First-principles data

At the HISS level, SrCa4O5 (C2/m, No. 12) (remark: doubtful) shows a mean electron mass of 0.53 m_e.